DFT results

[DFT-r2SCAN] SrPt (Pnma): absorption of a small sphere in water (400 to 700 nm) = 16 μm²/μm³, absorption of a small sphere in water (700 to 1350 nm) = 5.0 μm²/μm³
[DFT-r2SCAN] YNi4Pt (Cmmm): elastic constant (C11) = 265 GPa, elastic constant (C12) = 127 GPa, elastic constant (C13) = 110 GPa, elastic constant (C22) = 280 GPa, elastic constant (C23) = 110 GPa, elastic constant (C33) = 330 GPa